Crystal; System; Functional; Remark; Minimum segregation energy over all sites, relative to an interstitial site in bulk Cu (negative if bound) [eV]
nitrogen impurity at the asymmetric Σ9 CSL boundary on (111)/(-1-15), tilted about [1-10], in fcc Cu; 1.00 nm² per solute atom; GGA-PBEsol; the same calculation in r2SCAN missed its lab check; -0.50